When the reaction NH3(g) → NH2* + H* (dissociative adsorption) at two neighbouring rebonded atoms at a step's foot (bare Si and bare Si) on clean Si(001)-2×1 with rebonded SB steps (4.73 nm² cell) is calculated with r²SCAN+rVV10 (remark: other bonds change too; the steps were kept buckled, though a level form with spins is lower in some methods), the length of the new N-Si bond in the product is 1.72 Å and the length of the new H-Si bond in the product is 1.49 Å.